compound, case, functional, remark, result
"crystalline OsW/a-Al2O3, with 4.5 O/nm² at the interface", -, r²SCAN, a learned potential made the glass; this method failed its lab check, effective metal work function 4.933 eV
Ir (111) bonded to δ-MoN-type MoN (0001), -, r2SCAN+rVV10, this method failed its lab check, work of interfacial separation per unit area 3.28 J/m^2; work of adhesion (capped at twice the metal surface energy) 3.28 J/m^2; contact angle θ 83 deg
orthorhombic Sc2Te3 (001) grown on monoclinic La2SiO5 (10-1), -, r2SCAN+rVV10, -, interface separation energy 1.00 J/m^2; smallest cross-interface atomic separation 2.01 angstrom; potential step due to the interface dipole 1.32 eV
cubic Mg2Si (110) grown on tetragonal AgAlTe2 (101), -, r2SCAN+rVV10, -, interface separation energy 0.89 J/m^2; smallest cross-interface atomic separation 2.53 angstrom; potential step due to the interface dipole -0.54 eV
"type-B CoSi2 contact on Si(111), CoSi2(111)∥Si(111), with As dopant atoms on interfacial Si sites", 1.95×10¹⁴ cm⁻², r²SCAN, an idealized interface; this method failed its lab check, change in electron barrier height upon doping -0.24 eV
Pt2Si on Ga2AsSb(110), -, r2SCAN with HSE06 band edges, this method failed a lab check: a barrier's change between two contacts on one III–V crystal; this method failed a lab check: a barrier's change between two nitrides or other such compounds on Si or Ge, E_c − E_F at the interface 0.12 eV; E_F − E_v at the interface 0.29 eV
Al0.1875Ga0.8125As0.4375Sb0.5625/In0.375Ga0.625As grown on InP(001), -, HSE06+SOC, -, conduction band offset of In0.375Ga0.625As with respect to Al0.1875Ga0.8125As0.4375Sb0.5625 -0.668 eV; valence band offset of Al0.1875Ga0.8125As0.4375Sb0.5625 with respect to In0.375Ga0.625As 0.307 eV; theoretical band gap of Al0.1875Ga0.8125As0.4375Sb0.5625 0.962 eV; theoretical band gap of In0.375Ga0.625As 0.602 eV
β-AlGaO3/β-Al1.25In0.5Ga0.25O3 grown on β-Ga2O3(010), -, a dielectric-dependent hybrid+SOC, -, conduction band offset of β-Al1.25In0.5Ga0.25O3 with respect to β-AlGaO3 -0.681 eV; theoretical band gap of β-AlGaO3 6.116 eV; theoretical band gap of β-Al1.25In0.5Ga0.25O3 5.590 eV
cubic PrHg (100) grown on tetragonal GeO2 (100), -, r2SCAN+rVV10, -, smallest cross-interface atomic separation 2.30 angstrom; potential step due to the interface dipole -2.66 eV
hexagonal Nb2AlC (0001) grown on cubic SrMnO3 (111), -, r2SCAN+rVV10, -, smallest cross-interface atomic separation 2.04 angstrom; potential step due to the interface dipole 0.78 eV
Cu (111) bonded to C (001) (diamond type), -, r2SCAN+rVV10, -, metal–substrate distance 1.81 angstrom
largely disordered Ti3Ba/a-ZrO2, -, r2SCAN with HSE06 band edges, a learned potential made the glass; doubtful, E_F − E_v at the interface 4.269 eV
cubic BP (110) grown on trigonal Hf2N2S (0001), -, r2SCAN+rVV10, -, interface separation energy 1.21 J/m^2; smallest cross-interface atomic separation 1.57 angstrom; potential step due to the interface dipole 0.73 eV
F-43m AlSb(100) on Pnnm In4Se3(010), -, r2SCAN+rVV10 with HSE06 band edges, -, valence band offset of AlSb with respect to In4Se3 -0.04 eV; conduction band offset of AlSb with respect to In4Se3 0.89 eV
In2Se3-oct/Sb2Te2Se heterobilayer, -, HSE06 with r2SCAN's spin-orbit shift, "unreliable, as it has next to no gap", theoretical band gap of Sb2Te2Se 0.762 eV; theoretical band gap of In2Se3-oct 1.504 eV
orthorhombic Mo2C (010) grown on tetragonal FeSn2 (110), -, r2SCAN+rVV10, -, interface separation energy 3.20 J/m^2; smallest cross-interface atomic separation 2.00 angstrom; contact potential difference Φ(Mo2C) − Φ(FeSn2) -0.02 eV